Simulation summary

HISS+SOC run on Ta3W2Ru (#123), (101) surface, 12.1 Å film (remark: doubtful: it includes the strain energy of another functional's geometry) finished: E_surf = 3.79 J/m2
GGA-PBEsol run on 4H-ZnS (#186), Ge substitutional on Zn (GeZn) (site 2 of 2), 1 in 16 finished: energy of substitution = 2.30 eV
r²SCAN+D3(BJ)-ATM run on Zr2TiMo3N6 (#149), S substitutional on N (SN), 1 in 18 (remark: doubtful: the cells may differ in a second way, such as a distortion that only some of them made, so their differences needn't come from the stated change) finished: DOS within ~0.4 eV of EF = 0.319 states/eV per atom
HSE run on Mn (#194), neutral monovacancy (VMn) (site 2 of 2), 36-atom cell, from the pure elements (remark: doubtful: it includes the strain energy of another functional's geometry) finished: formation enthalpy = 2.75 eV
r²SCAN run on ZnYInGeN4 (#5) finished: V/N = 14.0 Å³ per atom
GGA-PBEsol run on In6GaP4As3 (#8), S substitutional on As (SAs) (next to 4 In), 1 in 9 finished: energy of substitution = -0.15 eV
SevenNet-0 (machine-learned potential) run on UBiTe (#129), (100) surface, 4.3 Å film finished: E_surf = 0.25 J/m2
optB88-vdW run on ordered V3W0.5Mo0.5 (#38), neutral Mo-site vacancy (v_Mo), 32-atom cell finished: DOS within ~0.4 eV of EF = 1.348 states/eV per atom